formula  symmetry  case  theory  result
monoclinic Sr2BiSbO6  No. 14  -  r²SCAN, averaged at 300 K  average hole effective mass 1.22 m0
SrHgAs2O7  P-1  -  DFT-r2SCAN  electronic dielectric constant 3.53; lowest optical phonon frequency at Γ 43 cm^-1; highest zone-centre phonon wavenumber with the longitudinal-optical (LO) correction 939 cm^-1; ω_min of the polar optical modes 53 cm^-1; static birefringence Δn(0) 0.84
tetragonal Li5Mn2O2F5  No. 139  -  r²SCAN+U  V/N 9.2 Å³ per atom
BaTlP  P63/mmc  -  r²SCAN+rVV10  density 6.93 g/cm^3; formation energy with respect to competing phases 156 meV per atom; cohesive energy per atom 3.38 eV atom⁻¹; DOS(EF) 0.09 per eV per atom
cubic RbCaI3  No. 221  -  DFT-r2SCAN  formation energy -1.77 eV atom⁻¹
tetragonal CaCoGeH  No. 129  -  DFT-r2SCAN  density 4.77 g/cm^3; formation energy with respect to competing phases 34 meV per atom; cohesive energy per atom 3.73 eV atom⁻¹; DOS(EF) 0.27 per eV per atom
hexagonal Y2NiAs2  No. 194  -  DFT-r2SCAN  density 6.22 g/cm^3; formation energy with respect to competing phases 36 meV per atom; cohesive energy per atom 5.14 eV atom⁻¹; DOS(EF) 0.24 per eV per atom
monoclinic LaBi3O4S2  No. 12  -  DFT-r2SCAN  computed E_gap 1.47 eV
La2BePdO6  R-3  -  DFT-r2SCAN  magnetization M 0.00 μB per atom
trigonal BaIn2H2  No. 164  -  DFT-r2SCAN  V/N 21.4 Å³ per atom
SnGe2O6  P-31m  -  DD-r²SCANH with spin-orbit coupling  computed E_gap 4.73 eV
cubic NbW3  No. 225  temperature: 1600  PET-MAD  mean αL (300–1600 K) from uMLIP molecular dynamics 5.6 ppm/K; axial CTE anisotropy α_max − α_min (300–1600 K, universal MLIP MD) 0.0 ppm/K
cubic SrThO3  -  -  DFT-HSE06  computed Eg^dir 3.41 eV
rhombohedral NaLi4  No. 166  -  DFT-PBE  formation energy 0.04 eV atom⁻¹
rhombohedral BaOI  No. 166  -  DFT-HSE06  computed Eg^dir 3.78 eV
orthorhombic Cs3AuTe2  No. 72  -  r²SCAN+rVV10  formation energy -0.93 eV atom⁻¹
tetragonal LiYSb2  No. 129  element: Sb  DFT-r2SCAN  mean Sb 3d5/2 core-level shift due to screening 0.19 eV
rhombohedral Rb2Sr(TeO3)2  No. 148  -  DFT-r2SCAN  magnetization M 0.00 μB per atom
orthorhombic BiBr3  No. 63  -  r²SCAN+D4  electron effective mass 0.28 m0
monoclinic NbOI2  No. 5  -  DFT-r2SCAN  V/N 28.6 Å³ per atom
orthorhombic RaHgTeS  No. 36  -  DFT-r2SCAN  density 7.17 g/cm^3; formation energy with respect to competing phases -13 meV per atom; cohesive energy per atom 3.03 eV atom⁻¹
monoclinic SbBO3  No. 4  -  rev-vdW-DF2  formation energy -1.90 eV atom⁻¹
orthorhombic CaSnO3  No. 74  -  r²SCAN, of the electrons alone, at long wavelengths  refraction index 1.976; optical anisotropy Δn 0.018
rock-salt ScSe  Fm-3m  -  DFT-PBEsol  smallest principal value of the phonon-limited resistivity tensor at room temperature 42.89 micro-ohm cm; resistivity anisotropy ρ_max/ρ_min 1.00; phonon contribution to the electrical resistivity at 77 K (Ziman formula) 8.44 micro-ohm cm; relative temperature coefficient of the electron-phonon resistivity, d(ln ρ)/dT, at room temperature 0.35 % per K; Drude scattering time τ at room temperature 3.1 fs; plasma frequency (PBEsol) 6.11 eV